When tetragonal MgPd₇Te₂ (I4/mmm, No. 139) is calculated with DFT-r2SCAN, the colour CIELAB (L*) is 83, the colour CIELAB (a*) is 0.00, the colour CIELAB (b*) is 5 and the colour CIELAB (C*) is 5.
We ran DFT-r2SCAN on LaRhSe (P3m1) and found that its colour CIELAB (L*) is 74, its colour CIELAB (a*) is 1, its colour CIELAB (b*) is 9 and its colour CIELAB (C*) is 9.
When orthorhombic TmPtGa (Pnma, No. 62) is calculated with DFT-r2SCAN, the colour CIELAB (L*) is 74, the colour CIELAB (a*) is 1, the colour CIELAB (b*) is 6 and the colour CIELAB (C*) is 6.
We ran DFT-r2SCAN on orthorhombic La₂Rh₂Ga (Immm, No. 71) and found that its colour CIELAB (L*) is 74, its colour CIELAB (a*) is 3, its colour CIELAB (b*) is -2 and its colour CIELAB (C*) is 3.
When orthorhombic Y₅PdIn₂ (Pbam, No. 55) is calculated with DFT-r2SCAN, the colour CIELAB (L*) is 76, the colour CIELAB (a*) is 3, the colour CIELAB (b*) is 11 and the colour CIELAB (C*) is 11.
When rhombohedral NaPaSe₂ (R3̄m, No. 166) is calculated with r²SCAN+rVV10, the colour CIELAB (L*) is 47, the colour CIELAB (a*) is 22, the colour CIELAB (b*) is -5 and the colour CIELAB (C*) is 22.
When orthorhombic La₃Ir₄P₄ (Immm, No. 71) is calculated with DFT-r2SCAN, the colour CIELAB (L*) is 73, the colour CIELAB (a*) is -3, the colour CIELAB (b*) is 2 and the colour CIELAB (C*) is 3.
When rhombohedral Sc₂Zr₂Rh₃ (R3̄m, No. 166) is calculated with DFT-r2SCAN, the colour CIELAB (L*) is 75, the colour CIELAB (a*) is 1, the colour CIELAB (b*) is 11 and the colour CIELAB (C*) is 11.
We ran DFT-r2SCAN on monoclinic PdAg₄Sn (C2/m, No. 12) and found that its colour CIELAB (L*) is 82, its colour CIELAB (a*) is 7, its colour CIELAB (b*) is 4 and its colour CIELAB (C*) is 8.
We ran DFT-r2SCAN on TaNi12Si3 (P4/mmm) and found that its colour CIELAB (L*) is 83, its colour CIELAB (a*) is 2, its colour CIELAB (b*) is 7 and its colour CIELAB (C*) is 7.
When Ti4NiZn (P4/mmm) is calculated with DFT-r2SCAN, the colour CIELAB (L*) is 81, the colour CIELAB (a*) is -5, the colour CIELAB (b*) is 9 and the colour CIELAB (C*) is 10.
When cubic PdPtCuGe (F4̄3m, No. 216) is calculated with DFT-r2SCAN, the colour CIELAB (L*) is 76, the colour CIELAB (a*) is 5, the colour CIELAB (b*) is 17 and the colour CIELAB (C*) is 17.
We ran DFT-r2SCAN on Sc3HfTi2N6 (C2/m) and found that its colour CIELAB (L*) is 50, its colour CIELAB (a*) is 21, its colour CIELAB (b*) is 1 and its colour CIELAB (C*) is 21.
When rhombohedral Pd₄InGa₃ (R3, No. 146) is calculated with DFT-r2SCAN, the colour CIELAB (L*) is 82, the colour CIELAB (a*) is -2, the colour CIELAB (b*) is 6 and the colour CIELAB (C*) is 7.
We ran DFT-r2SCAN on BaCuZnGa (R3m) and found that its colour CIELAB (L*) is 79, its colour CIELAB (a*) is -4, its colour CIELAB (b*) is 20 and its colour CIELAB (C*) is 21.
We ran DFT-r2SCAN on Sc5Rh6Sn (Immm) and found that its colour CIELAB (L*) is 71, its colour CIELAB (a*) is 6, its colour CIELAB (b*) is 12 and its colour CIELAB (C*) is 13.
We ran r²SCAN+rVV10 on monoclinic Ta₂MoTe₆ (C2/m, No. 12) and found that its colour CIELAB (L*) is 69, its colour CIELAB (a*) is -2, its colour CIELAB (b*) is 0.00 and its colour CIELAB (C*) is 2.
We ran DFT-r2SCAN on Sc2CuAg (P4/mmm) and found that its colour CIELAB (L*) is 66, its colour CIELAB (a*) is 11, its colour CIELAB (b*) is 3 and its colour CIELAB (C*) is 11.
When Ir4AlB3 (Pmmm) is calculated with DFT-r2SCAN, the colour CIELAB (L*) is 71, the colour CIELAB (a*) is 0.00, the colour CIELAB (b*) is -2 and the colour CIELAB (C*) is 2.
We ran DFT-r2SCAN on hexagonal YAgSn (P6₃mc, No. 186) and found that its colour CIELAB (L*) is 79, its colour CIELAB (a*) is 0.00, its colour CIELAB (b*) is 8 and its colour CIELAB (C*) is 8.
When hexagonal Ag₃Au₃Al₂ (P6̄2m, No. 189) is calculated with DFT-r2SCAN, the colour CIELAB (L*) is 85, the colour CIELAB (a*) is 0.00, the colour CIELAB (b*) is -2 and the colour CIELAB (C*) is 2.
When rhombohedral Y₂Au₃Sn₂ (R3̄m, No. 166) is calculated with DFT-r2SCAN, the colour CIELAB (L*) is 81, the colour CIELAB (a*) is 0.00, the colour CIELAB (b*) is 3 and the colour CIELAB (C*) is 3.
We ran DFT-r2SCAN on tetragonal LiGe (I4₁/a, No. 88) and found that its colour CIELAB (L*) is 77, its colour CIELAB (a*) is -1, its colour CIELAB (b*) is 2 and its colour CIELAB (C*) is 2.
When cubic Nb₆RhSn (Pm3̄, No. 200) is calculated with DFT-r2SCAN, the colour CIELAB (L*) is 85, the colour CIELAB (a*) is -1, the colour CIELAB (b*) is 4 and the colour CIELAB (C*) is 4.
When tetragonal BaMgIrSi (P4/nmm, No. 129) is calculated with DFT-r2SCAN, the colour CIELAB (L*) is 71, the colour CIELAB (a*) is 2, the colour CIELAB (b*) is 10 and the colour CIELAB (C*) is 10.
We ran DFT-r2SCAN on cubic Sr₂HfIrO₆ (Fm3̄m, No. 225) and found that its colour CIELAB (L*) is 41, its colour CIELAB (a*) is -1, its colour CIELAB (b*) is -7 and its colour CIELAB (C*) is 7.
When orthorhombic La₆CuZn₅ (Immm, No. 71) is calculated with DFT-r2SCAN, the colour CIELAB (L*) is 83, the colour CIELAB (a*) is -4, the colour CIELAB (b*) is -1 and the colour CIELAB (C*) is 4.
We ran r²SCAN+rVV10 on monoclinic SrPdZrTe₃ (P2₁/m, No. 11) and found that its colour CIELAB (L*) is 67, its colour CIELAB (a*) is 4, its colour CIELAB (b*) is -2 and its colour CIELAB (C*) is 4.
We ran DFT-r2SCAN on tetragonal SrRu₂Ge₂B (P4/mmm, No. 123) and found that its colour CIELAB (L*) is 69, its colour CIELAB (a*) is 6, its colour CIELAB (b*) is -2 and its colour CIELAB (C*) is 6.
We ran DFT-r2SCAN on monoclinic La₂NiSn₃ (Cm, No. 8) and found that its colour CIELAB (L*) is 77, its colour CIELAB (a*) is 2, its colour CIELAB (b*) is 3 and its colour CIELAB (C*) is 4.
When orthorhombic Pd₂ZrGa (Pmmn, No. 59) is calculated with DFT-r2SCAN, the colour CIELAB (L*) is 77, the colour CIELAB (a*) is 1, the colour CIELAB (b*) is 3 and the colour CIELAB (C*) is 3.
When tetragonal Y₂ScAuC (P4/mmm, No. 123) is calculated with DFT-r2SCAN, the colour CIELAB (L*) is 70, the colour CIELAB (a*) is 2, the colour CIELAB (b*) is 1 and the colour CIELAB (C*) is 2.